Within r²SCAN, monoclinic Co5Cr (C2/m, monoclinic) is found to have a first-neighbor distance r(Co–Co) of 2.45 Å and a NN Cr–Co separation of 2.51 Å.
Within r²SCAN, trigonal AcB2K3O6 (P-3m1, trigonal) is found to have a NN B–O separation of 1.38 Å, a NN Ac–O separation of 2.50 Å and a NN K–O separation of 2.69 Å.
cubic BiNbO6Sr2 (Pn-3, cubic) was studied in r²SCAN, where its NN Nb–O separation equals 1.99 Å, its NN Bi–O separation equals 2.33 Å and its NN Sr–O separation equals 2.50 Å.
cubic AsCu3O4 (P-43m, cubic) was studied in r²SCAN, where its NN As–O separation equals 1.72 Å and its NN Cu–O separation equals 2.08 Å.
Within r²SCAN, Ba2LaNbO6 (Fm-3m) is found to have a NN Nb–O separation of 1.99 Å, a NN La–O separation of 2.36 Å and a NN Ba–O separation of 3.08 Å.
Within r2SCAN+rVV10, monoclinic BaCuTe3Y (P21/m, monoclinic) is found to have a NN Cu–Te separation of 2.65 Å, a NN Y–Te separation of 3.01 Å and a NN Ba–Te separation of 3.45 Å.
Within r2SCAN+rVV10, monoclinic Br6Na4Zn (Cc, monoclinic) is found to have a NN Zn–Br separation of 2.37 Å and a NN Na–Br separation of 2.78 Å.
trigonal AsCrHgO6 (P312, trigonal) was studied in r2SCAN+U, where its NN As–O separation equals 1.83 Å, its NN Cr–O separation equals 1.86 Å and its NN Hg–O separation equals 2.37 Å.
orthorhombic AlY2Zn3 (Fmmm, orthorhombic) was studied in r²SCAN, where its first-neighbor distance r(Zn–Zn) equals 2.53 Å, its NN Zn–Al separation equals 2.55 Å and its NN Y–Zn separation equals 3.09 Å.
Within r2SCAN+rVV10, monoclinic Br8In2Sn3 (C2/m, monoclinic) is found to have a NN Sn–Br separation of 2.80 Å and a NN In–Br separation of 3.08 Å.
Within r²SCAN, YRu4P2 (P42/mnm) is found to have a NN Ru–P separation of 2.37 Å and a NN Y–P separation of 2.89 Å.
Within r²SCAN, Ag2AuZn2 (Immm) is found to have a first-neighbor distance r(Zn–Zn) of 2.50 Å, a NN Au–Zn separation of 2.61 Å and a NN Ag–Zn separation of 2.71 Å.